Simulation summary

Si adatom on the ThSi₂-type LaSi₂(112) surface with Si termination, non-reconstructed surface, lowest-γ termination
functional: r2SCAN
remark: not checked against measurements; this ideal face wouldn't be stable in equilibrium
E_f,eff (300 °C, stoichiometric bulk reference): 0.13 eV

surface-hydroxylated m-HfO₂(1̄11) (2.3 OH_t and 2.3 OH_br per nm²), surface Hf atom (bonded to 6 O and H; 1.6 Å below the adsorbate-free surface's top heavy atom; one of 2 alike) beside intact adsorbed SiH4, adsorption density 0.76 nm⁻²
functional: HSE06 ΔSCF on r2SCAN+rVV10 geometries
remark: its lab check passed, but had no case like this; less sure for a transition metal in a compound
EB(Hf 4f7/2) − EB(substrate Hf 4f7/2): 0.07 eV

Ru(0001) with a terrace Cl coverage of 6.0 nm⁻², etch step *RuO + *Cl → RuOCl(g) (the Ru is an adatom, and takes Cl from the terrace), in-plane supercell area: 1.01 nm2
functional: RPBE//r2SCAN+rVV10
remark: not checked against measurements; a structure isn't fully relaxed
ΔE_rxn with the product adsorbed in its lowest-energy form found: -0.63 eV

gaseous ZrH2Cl2, name: dichlorodihydridozirconium
functional: binary-encounter-Bethe (BEB) theory on Hartree-Fock orbitals with an ωB97M-V threshold
remark: not checked against measurements; Hartree-Fock's electronic state may differ from DFT's
peak total electron-impact ionisation cross-section: 10.9 Å²
incident electron energy at maximum ionization cross section: 70 eV

silanol-terminated SiO₂(101) in the α-cristobalite structure, αOH = 4.9 OH/nm² (single silanols only), reaction O-H* + NiCp2 → O-Ni(C5H5)* + CpH (first ligand exchange), 1.63 nm² simulation cell
functional: r2SCAN+rVV10
ZPE correction to the activation barrier, relative to the adsorbed state: -0.14 eV
zero-point energy correction to the transition-state energy relative to the separated reactants: -0.14 eV
zero-point energy correction to the adsorption energy before reaction: 0.01 eV
ZPE(separated products) − ZPE(separated reactants): -0.03 eV

Ca₃Ir₄Si₄ (space group I4̄3m), relaxed using the r2SCAN functional
functional: LAK
G/A (ballistic) across (001): 0.219 ×10¹⁵ S/m²
G/A (ballistic) across (110): 0.225 ×10¹⁵ S/m²
G/A (ballistic) across (111): 0.231 ×10¹⁵ S/m²

Si(001)/Si₄O₅N₂ system, Si dangling bond (backed by three Si, a model of the Pb1 centre) near the interface, 1.0 Å into the Si from interface 2, total charge 0, reaction: Si• + H2 → Si-H + H
functional: HSE06
remark: one path at one site in one model; the released atom ends up bonded, not free; this method missed its lab check
ΔE‡ (forward): 0.95 eV
barrier height for the reverse reaction: 0.53 eV
total-energy change from initial to final state: 0.42 eV

second transition state for cleavage of the Si-N bond in the silicon nitride cluster model Si(NH₂)₂F-NHSiH₃ by aqueous HF₂⁻, 2 further explicit waters, etchant at 1 mol/L, associative path; at this point: 2 H transfers
functional: ωB97M-V/SMD//B3LYP-D4
bond order (Wiberg) of the Si–N linkage to the departing fragment: 0.73
partial charge on the central Si from IAO population analysis: 1.83 e
IAO charge on the leaving N: -1.19 e

monoclinic (P21/c) HfO2 with Y on 12.5% of the cation sites, Ti on 6.25% of the cation sites and compensating vacancies on 3.12% of the O sites, stress-free, one quasi-random Hf26Y4Ti2O62 cell
functional: r2SCAN
remark: not checked against measurements
calculated electronic band gap (counting any defect levels): 3.24 eV

clean anatase TiO₂(101), reaction Ti* + SiF4(g) → [1 Si in Ti's place]* + TiF4(g) at a top Ti atom (originally bonded to 5 O), in-plane supercell area: 1.55 nm2
functional: ωB97M-V//r2SCAN+rVV10
remark: not checked against measurements
conversion energy ΔE_conv: 1.28 eV

a free-standing (10-10) film of 12 cation layers cut from α (corundum, R-3c) Al2O3, indexed on a 4.8 × 4.8 × 13.0 Å cell, with 3 × (O replaced by NH) on each face per 62 Å² cell
functional: LDA on r2SCAN+rVV10 geometries
remark: not checked against measurements; sensitive to the arrangement of H
magnitude of the vacuum-level step across the film: 0.00 eV

a-Ga-Zn-O (cation ratio Ga:Zn = 2:1), O atom (bonded to 2 Ga and 1 Zn at 1.84 to 2.01 Å), undefected host, quenched structure no. 2
functional: r2SCAN with semicore states
remark: such values missed their lab check; a learned potential made the glass
¹⁷O QCC (C_Q): 5.41 MHz

threefold-coordinated C atom with one dangling bond and three Si neighbours, near the interface between SiO₂ and the polar (0001) and (000-1) faces of 4H-SiC (model no. 4), 1.0 Å from the SiO₂/4H-SiC(0001̄) C-face interface (interface 2), on the 4H-SiC side
functional: TASK
remark: one site in one model; the same calculation in HSE06 failed its lab check
U_eff (q = 0): 1.67 eV

the gas-phase reaction Cr(hfac)3 + H2O → Cr(OH)(hfac)2 + Hhfac, hfac: hexafluoroacetylacetonato
functional: transition-state theory on ωB97M-V//PBE0-D3(BJ)
remark: not checked against measurements; the saddle lies below the separated products; the barrier from the reactants' complex may be much higher
common logarithm of the pseudo-unimolecular rate constant in s⁻¹ at 200 °C with the co-reactant at 100 Pa: -7.8
common logarithm of the pseudo-unimolecular rate constant in s⁻¹ at 300 °C with the co-reactant at 100 Pa: -6.0
common logarithm of the pseudo-unimolecular rate constant in s⁻¹ at 400 °C with the co-reactant at 100 Pa: -4.6

oxygen vacancy in amorphous InGaZnO₄ (cooling rate 3 K/ps), 168-atom cell, configuration 1
functional: r2SCAN + transition-state theory
remark: a learned potential made the glass; not checked against measurements
activation energy of the defect diffusion coefficient, charge +2, 100–400 °C: 1.53 eV
log10 D0 (cm²/s), q = +2, 100–400 °C: -0.3

gaseous SiOCl2, name: dichlorooxosilicon
functional: binary-encounter-Bethe (BEB) theory on Hartree-Fock orbitals with an ωB97M-V threshold
remark: not checked against measurements
total EI cross section (12 eV): 0.124 Å²
total EI cross section (15 eV): 0.760 Å²
total EI cross section (20 eV): 2.92 Å²
total EI cross section (30 eV): 6.17 Å²
total EI cross section (50 eV): 8.96 Å²
total EI cross section (70 eV): 9.65 Å²

Pt-site vacancy in a freestanding monolayer of the 1T polytype of PtS₂
functional: dielectric-dependent range-separated hybrid r2SCAN
remark: such values missed their lab check
ε(0/-1) − Ev: 2.42 eV
Ec − ε(0/-1): 0.74 eV
Fermi-level position of the 0/-1 charge-state transition, with the vacuum level as zero: -4.84 eV

reaction [Hf(OH)₂(H₂O)₆]²⁺ + C₆H₆O₂ ⇌ [Hf(C₆H₅O₂)(OH)(H₂O)₅]²⁺ + 2 H₂O in aqueous solution, ligand, in any protonation state: catecholate
functional: ωB97M-V/C-PCM//B3LYP-D4 with no outer waters
remark: not checked against measurements, and ωB97M-V/SMD's mean absolute error on binding constants is 8.1 log units
log10(Keq) at T = 25 °C: 3.2

bare W(110), ordered monolayer of the alkyne C14H26 (R-C≡CH → RCC* + ½ H2, R = dodecyl), 4.04 molecules per nm², 2 per cell
functional: optB88-vdW on rev-vdW-DF2 geometries
remark: not checked against measurements; noisy by about 0.05 eV
φ (uncoated substrate): 5.07 eV

anation of [SnF(H₂O)₃]⁺ by F⁻ to form [SnF₂(H₂O)] + 2 H₂O in aqueous medium
functional: ωB97M-V/C-PCM//B3LYP-D4 with no outer waters
remark: the same calculation in ωB97M-V/SMD missed its lab check
log K for binding at 25 °C: 21.1

polar Pca2_1 Hf₀.₅Zr₀.₅O₂(001) slab between the (110) faces of two tungsten electrodes shorted together, 8 cation planes thick, ordered alloy, bcc W strained to fit the film, abrupt single-domain model, polarization counted from cubic fluorite, with 1 O added for each outermost cation at its top interface, at the bottom electrode
functional: PBEsol with a finer k-mesh on r2SCAN+rVV10 geometries
remark: the same calculation in r2SCAN+rVV10 missed its lab check; includes any change in the interface's bonding
change in the interfacial barrier EC − EF on ferroelectric switching (P away from minus toward the electrode): -0.36 eV

pristine TiN (100) facet, S atom (bonded to 3 O and C) of intact adsorbed MeSO3H, adsorption density 0.86 nm⁻²
functional: PBEsol ΔSCF on r2SCAN+rVV10 geometries
remark: not checked against measurements; at best metastable, as a reacted form is lower
core-level S 2p3/2 binding-energy shift (relative to S bonded to 3 O and C in gaseous MeSO3H, after adding the adsorbate-free surface's work function): -2.28 eV

Ni adsorbed on free-standing single-layer InSe
functional: HSE06
remark: the same atoms are lower as another defect; such sites, shapes and spins missed their lab check
Ni atom height h relative to the outer atomic plane of the sheet at charge +1: 0.21 Å
Bader charge of the Ni atom in charge state +1: 0.37 e
d(Ni–Se) to the nearest neighbour at q = 0: 2.35 Å
Bader charge of the Ni atom in charge state 0: 0.39 e
net spin polarization N_↑ − N_↓ in the -1 charge state: 1 μB
d(Ni–Se) to the nearest neighbour at q = -1: 2.37 Å

electron-impact cracking of SiFClBrI gas to SiFClI⁺ + Br + 2e⁻
functional: PBE0-D3(BJ)//ωB97X-D3(BJ)
remark: not checked against measurements
thermochemical onset at 0 K: 11.75 eV

Ga₂O₃ with an amorphous structure, O atom (bonded to 3 Ga; 3.81 Å from the defect) (the higher in coupling of 2 such) at interstitial H (charge +1; as a hydroxyl; nearest metals Ga at 2.3 Å, Ga at 2.4 Å, Ga at 2.5 Å, Ga at 2.7 Å and Ga at 3.1 Å)
functional: HSE06 on r2SCAN geometries
remark: such values missed their lab check; a learned potential made the glass
¹⁷O QCC (C_Q): 5.89 MHz

amorphous phase of In-Ga-Zn-O with 1:1:2 cation stoichiometry, O atom (bonded to 2 In and 2 Zn; 2.70 Å from the defect) at an O vacancy holding one H (charge +1; as H on metal; the missing O was bonded to 3 In and 1 Zn; nearest metals Zn at 1.9 Å, In at 2.2 Å, In at 2.3 Å, In at 2.7 Å and Zn at 3.6 Å)
functional: LAK on r2SCAN geometries
remark: such values missed their lab check; a learned potential made the glass; includes a lasting rearrangement of the glass
¹⁷O QCC (C_Q): 1.82 MHz

Si dangling bond with two Si and one O back bonds near the Si(001)/HfSiO₄ interface, 0.6 Å into the Si from interface 2, the lower (001) face of Si against HfSiO4, total charge +1, reaction: Si-H + H in a bond of the channel → bare Si + H2
functional: r2SCAN
remark: one path at one site in one model; the same calculation in HSE06 missed its lab check
ΔE‡ (forward): 1.49 eV
barrier height for the reverse reaction: 0.76 eV
total-energy change from initial to final state: 0.73 eV

an O vacancy with added F near the interface of amorphous SiO2 on amorphous InGaZnO4 (model 2), 0.4 Å into the amorphous SiO2 from interface 1
functional: HSE06
remark: one site in one model; a metastable level; this method missed its lab check
0/-1 trap level above the valence band edge of amorphous InGaZnO₄: 2.59 eV

InP, tantalum on the indium site (TaIn), atoms exchanged with reservoirs of the pure elements
functional: rev-vdW-DF2 with HSE06 band edges
remark: not checked against measurements
defect formation enthalpy with the Fermi energy at midgap: 1.25 eV
preferred defect charge q with the electron chemical potential at mid-gap: 1 e

NaTl (space group P6₃/mmc), relaxed using the r2SCAN functional
functional: PBEsol + Boltzmann transport with a constant relaxation time
remark: the same calculation in r2SCAN missed its lab check on Hall coefficients for a constant mean free path; so anisotropic that a polycrystal's value can lie far from the mean
ordinary Hall coefficient R0 at 295 K in a weak field parallel to a (negative for electron-like carriers): -51.9 ×10⁻¹⁰ m³/C
weak-field ordinary Hall constant at 295 K for a c-axis field (positive if hole-like): -11.1 ×10⁻¹⁰ m³/C
directionally averaged low-field Hall coefficient R0 at T = 295 K: -38.3 ×10⁻¹⁰ m³/C

single gas-phase pair of neutral Y and Lu atoms, lowest-energy electronic state found
functional: scalar-relativistic r2SCAN
ε_HOMO(R = 0.8 Å): -4.53 eV
ε_HOMO(R = 0.9 Å): -4.21 eV
ε_HOMO(R = 1 Å): -4.28 eV
ε_HOMO(R = 1.1 Å): -3.87 eV
ε_HOMO(R = 1.2 Å): -3.56 eV
ε_HOMO(R = 1.3 Å): -3.64 eV

Al_Hf defect at the head-to-tail 90° (011) domain wall in Pca21 HfO₂, twin law (a,b,c) → (a,c,b), defect of charge -1 at (0, 0, 0) in the nonpolar parent-phase cell, 1 defect/74 Å² of wall
functional: r2SCAN+rVV10
remark: not checked against measurements; the periodic cell distorts the wall's potential step; uncorrected for its images' field, which can attract the wall
absolute energy difference between the two domains: 0.000 eV